First-principles data

- aqueous cleavage of the Si-O bond of Si(C3H7)(OH)2-OSiH3 (a cluster model of a low-k film or a silane's monolayer) by acid hydrolysis with H3O⁺, associative attack at 1 molar etchant, with 3 more water molecules included explicitly: r²SCAN-D4/SMD//B3LYP-D4 (remark: this method missed its lab check; in ωB97M-V/SMD it lies below a neighboring minimum, so is no barrier from that side; probably too high, as the hydronium must stay beside the bond) free energy of activation from the separated reactants to the first transition state at 25 °C (Si–O bond formation with 2 hydrogen transfers) 86.4 kJ/mol
- the aqueous cleavage of the Ge-Si bond of GeH(SiH3)F-SiH3 (a cluster model of SiGe) by HF, 3 further explicit waters, etchant at 1 mol/L, associative path: ωB97M-V/C-PCM//B3LYP-D4 (remark: this method missed its lab check; in ωB97M-V/SMD it lies below a neighboring minimum, so is no barrier from that side) free energy of activation from the separated reactants to the first transition state at 25 °C (Ge–F bond formation with 2 hydrogen transfers) 47.5 kJ/mol
- wet-chemical oxidation by aqueous H<sub>2</sub>O<sub>2</sub> of the Si-Si bond of SiH<sub>2</sub>-Si on a Si(100)-like edge of a 10-atom Si cage cluster passivated with H, extra explicit H2O: 3, etchant: 1 mol/L, reaction type: multistep oxidation: LC-ωPBE-D3(BJ)/SMD//B3LYP-D4 (remark: this method missed its lab check; in ωB97M-V/SMD it lies below a neighboring minimum, so is no barrier from that side) free energy of activation from the separated reactants to the first transition state at 25 °C (Si–O bond formation with 2 hydrogen transfers) 108.4 kJ/mol
- OH⁻ attack on a SiF<sub>3</sub>-GeH<sub>3</sub> cluster representing SiGe with Si–Ge bond rupture in aqueous medium, associative attack at 1 molar etchant, with 3 more water molecules included explicitly: DLPNO-CCSD(T)/CBS//B3LYP-D4 plus ωB97M-V/SMD solvation (remark: this method missed its lab check; no saddle was found, so a constrained structure stands in for it) activation free energy from the separated reactants to the first transition state (Si–O bond formation) at 25 °C 46.8 kJ/mol, relative Gibbs energy of TS4 (Si-O bond forming, 25 °C, separated reactants = 0) -32.6 kJ/mol
- water-induced Si–Br scission in SiH<sub>3</sub>-Br under aqueous conditions, extra explicit H2O: 3, medium: pure water, mechanism: associative: r²SCAN-D4/SMD//B3LYP-D4 (remark: this method missed its lab check; no saddle was found, so a constrained structure stands in for it; in ωB97M-V/SMD it lies below a neighboring minimum, so is no barrier from that side) activation free energy from the separated reactants to the first transition state (Si–O bond formation) at 25 °C 18.9 kJ/mol
- aqueous Si–Si hydrolysis of the silicon model cluster SiH(SiH<sub>3</sub>)(OH)–SiH<sub>3</sub>, extra explicit H2O: 3, medium: pure water, mechanism: associative: LC-ωPBE-D3(BJ)/SMD//B3LYP-D4 (remark: this method missed its lab check; in ωB97M-V/SMD it lies below a neighboring minimum, so is no barrier from that side) free energy of activation from the separated reactants to the first transition state at 25 °C (Si–O bond formation with 2 hydrogen transfers) 88.9 kJ/mol
- aqueous oxidation of the Si-Si bond of Si(OSiH3)2(SiH3)-SiH3 (a cluster model of silicon under its native oxide) by H2O2, extra explicit H2O: 3, etchant: 1 mol/L, reaction type: multistep oxidation: LC-ωPBE-D3(BJ)/SMD//B3LYP-D4 (remark: this method missed its lab check; in ωB97M-V/SMD it lies below a neighboring minimum, so is no barrier from that side) ΔG‡(TS1) vs. separated reactants (Si–O formation + H transfer, 25 °C) 66.9 kJ/mol
- Si–H bond cleavage in SiHF<sub>2</sub>-H by HF<sub>2</sub>⁻ in aqueous solution, associative attack at 1 molar etchant, with 3 more water molecules included explicitly: PBE0-D3(BJ)/SMD//B3LYP-D4 (remark: this method missed its lab check; no saddle was found, so a constrained structure stands in for it; in ωB97M-V/SMD it lies below a neighboring minimum, so is no barrier from that side) activation free energy from the separated reactants to the first transition state (Si–F bond formation) at 25 °C 26.8 kJ/mol